Si: silicon with 1 C, 2 O and 2 H added, structure 74bbc9; PBEsol; energy difference ΔE with respect to the starting configuration: -7.05 eV
wurtzite GeSi in P63mc; HSE; calculated minimum direct band gap: 1.10 eV
Pt3Tl2P in P6/mmm; r²SCAN; magnetization M: 0.00 Bohr magnetons per atom
TlGaF6 in R-3; r²SCAN; E_f: -2.44 eV atom⁻¹
Zr3Si5/Si interface with 1/3 ML Al in plane 1 and a doping concentration of 2.5 × 10²⁰ cm⁻³; GGA-PBE; work of separation per unit area: 2.46 J m-2
strontium monouranate (SrUO4) in R-3m; GGA-PBEsol; density ρ: 8.02 g/cc
magnesium monoxide (MgO), ion: Mg, by: vacancy, directions: 1; r2SCAN (on a learned potential's structures, which DFT didn't relax again where its forces were small, with any size correction from that potential's own relaxations); Em(V_Mg): 2.19 eV
Si2O3Cl2 in C2; HSE; calculated minimum direct band gap: 7.42 eV